Computed values

trigonal Cd3S2Se(11-20) slab in P-3m1, trigonal, 3.9 Å thick by DFT (LDA) → electron affinity (EA) 4.54 eV
Al(001) slab, 4.0 Å thick by DFT (LDA) → specific surface energy 1.16 J m-2 [measured: Al (fcc, Fm-3m): mean surface energy = 1.169 J/m² (polycrystal, ultrasonic measurement)]
orthorhombic CsO3Cl(100) slab in Pmn21, orthorhombic, 9.8 Å thick by DFT (r2SCAN) → VBM depth below vacuum 6.54 eV
monoclinic Hf3NiSi4 in Pm, monoclinic by DFT (r2SCAN) → crystallographic density D_x 9.086 g/cm3, ⟨d_NN⟩ 2.465 angstrom, unit-cell parameter a 5.071 angstrom, b lattice parameter 3.733 angstrom, cell parameter along the c axis 6.926 angstrom, average distance between Hf and its 8 nearest neighbours 2.770 angstrom
trigonal In3GaSe3S in P3m1, trigonal, neutral In on the Se site (site 1 of 3), 32-atom supercell, elemental reference states by PBE+D3(BJ) (remark: doubtful) → formation enthalpy 2.49 eV
FeO in P42/mmc, (101) surface, 4.9 Å film by LDA+U (remark: not the ground state; doubtful) → VBM depth below vacuum 5.09 eV
monoclinic HfVO4(010) slab in Pc, monoclinic, 9.9 Å thick by PW91 → largest local spin magnetic moment μ_spin 1.061 μ_B
rhombohedral La3ScO6 in R3, rhombohedral by DFT (r2SCAN) (remark: doubtful: it includes the strain energy of another functional's geometry) → heat of formation -3.72 eV atom⁻¹
spinel ZnGa2O4, neutral vacant Zn site, supercell size: 28 atoms by DFT (LDA) → net magnetic moment of the simulation cell (spin only) 2 μ_B, largest local spin magnetic moment μ_spin 0.275 μ_B
trigonal Ga2Al2SbAs3 in P3m1, trigonal by DFT-PBEsol (remark: doubtful: the cell and its end members may not have kept one structure) → alloy formation enthalpy from the P3m1 parent compounds GaAlSb2 and GaAlAs2 16.18 meV per atom
monoclinic CaCdBi4O12 in Pm, monoclinic by AM05 → m_h* (harmonic average over directions) 2.282 m_e
trigonal InGaAlAs3 in P3m1, trigonal by HSE06@PBE → calculated lowest direct band-gap energy E_dir 0.899 eV
tetragonal Bi2O2Se in I4/mmm, tetragonal, Cl incorporated on the Se sublattice, substitution level 1/5 by DFT-PBE → calculated largest eigenvalue gap in the neighborhood of the Fermi level 0.521 eV, calculated energy separation between the highest filled and lowest empty states 0.000 eV
orthorhombic ordered Sn0.75Ge0.25O2 in Pmmm, orthorhombic, Ga incorporated on the Sn sublattice (site 1 of 3), substitution level 1/6 by PET-MAD-S 1.6 (machine-learned potential) → substitution energy 1.63 eV
rhombohedral ordered AlAs0.5Sb0.5 in R3m, rhombohedral by DFT-PBEsol → mean atomic volume 26.0 Å^3/atom
orthorhombic MoW2Al in Imm2, orthorhombic by DFT-PBE → density of states within about 0.4 eV of the Fermi energy 0.641 states/eV per atom, alloy formation enthalpy from the Immm parent compounds Mo3Al and W3Al 6.116 meV per atom